At the r2SCAN+rVV10 level, ordered BaSe0.75S0.25 (space group R-3m, rhombohedral) (evaluated at temperature T = 600 K) shows a κL along a of 2.6 W m-1 K-1, a lattice thermal conductivity along the b axis of 2.6 W m-1 K-1 and a c-axis lattice thermal conductivity of 2.6 W m-1 K-1.
At the r2SCAN and HSE06 level, La4MnOSe6 (space group P63mc) shows a C11 of 109 GPa, a C12 of 52.3 GPa, a C13 of 42.5 GPa, a C33 of 116 GPa and a C44 of 26.5 GPa.
According to PBEsol+U, VCrSc2O6 (space group R3, rhombohedral) (remark: signs depend on the cell's orientation) has an e11 of -0.15 C/m², an e14 of -0.25 C/m², an e15 of -0.95 C/m², an e22 of -0.52 C/m², an e31 of 0.05 C/m² and an e33 of 1.05 C/m².
At the DFT-r2SCAN level, CuCaO2 (space group Cmmm, orthorhombic) shows a √⟨u_a²⟩ of Ca at 298 K of 0.087 Å, a b-axis RMS displacement of Ca at 298 K of 0.083 Å, a Ca c-axis RMS displacement at 298 K of 0.088 Å, a √⟨u_a²⟩ of Cu at 298 K of 0.063 Å, a b-axis RMS displacement of Cu at 298 K of 0.067 Å and a Cu c-axis RMS displacement at 298 K of 0.097 Å.
According to r2SCAN+rVV10, γ-GeSe (remark: may be too low, without LO-TO splitting) has a highest phonon frequency ω_max of 259 cm-1.
According to r2SCAN and r2SCAN+rVV10, beta-SeO2 (space group Pmc2_1, orthorhombic) (remark: signs depend on the cell's orientation) has an electro-optical coefficient r33 of 9.55 pm/V, an electro-optical coefficient r51 of 9.17 pm/V, an electro-optical coefficient r13 of 3.16 pm/V, an electro-optical coefficient r42 of 1.89 pm/V and an electro-optical coefficient r23 of -0.67 pm/V.
At the DFT-r2SCAN level, RuBiO4 (space group Pc, monoclinic) (evaluated at temperature T = 600 K) shows a lattice thermal conductivity of 1.6 W m-1 K-1, a lattice thermal conductivity without isotope scattering of 1.6 W m-1 K-1, a lattice thermal conductivity including grain-boundary scattering (100 nm grains) of 1.4 W m-1 K-1, a lattice component of thermal diffusivity of 0.51 mm²/s, a constant-volume heat capacity of 3.08 MJ/(m³ K) and a heat-capacity-weighted anharmonic linewidth-to-frequency ratio in percent of 7.0.
According to DFT-r2SCAN, Nb2Rh2InSb (space group I-42d) has a Frohlich coupling strength for holes of 0.171, a h⁺ polaron binding energy of 5.4 meV, a polaron effective mass mp* (holes) of 0.35 m₀ and an average longitudinal optical (LO) phonon energy of 32 meV.
At the r2SCAN + SOC level, conduction electrons in Pt4Zr2HfSb4 (space group I-42m, tetragonal) (remark: The undoped crystal's own electrons and holes change the coefficient by 10 μV/K or more up to 10¹⁸ per cm³ at 900 K, and the second set's often at heavier doping and lower temperature too. Those values hang on the gap, and on giving electrons and holes the same relaxation time. HSE06 gives these bands a gap of 1.15 eV) shows a maximum S²σ/τ at 300 K of 8.4 ×10¹⁰ W/(m K² s), a maximum S²σ/τ at 600 K of 28 ×10¹⁰ W/(m K² s) and a maximum S²σ/τ at 900 K of 48 ×10¹⁰ W/(m K² s).
According to r2SCAN and r2SCAN+rVV10, Rb3SmP2S8 (space group P21) (remark: signs depend on the cell's orientation) has an electro-optical coefficient r32 of -0.61 pm/V, an electro-optical coefficient r22 of 0.37 pm/V, an electro-optical coefficient r52 of 0.20 pm/V, an electro-optical coefficient r63 of 0.11 pm/V, an electro-optical coefficient r12 of -0.09 pm/V and an electro-optical coefficient r61 of -0.08 pm/V.
At the r2SCAN and HSE06 level, Cu2VO7P (space group Cm, monoclinic) shows a total (electronic + ionic) dielectric constant of 8.2.
According to DFT-r2SCAN, Mg7SiN6 (space group Ibam, orthorhombic) has an rms vibrational amplitude of magnesium along a single axis at T = 0 K of 0.051 Å, an rms vibrational amplitude of silicon along a single axis at T = 0 K of 0.039 Å and an rms vibrational amplitude of nitrogen along a single axis at T = 0 K of 0.054 Å.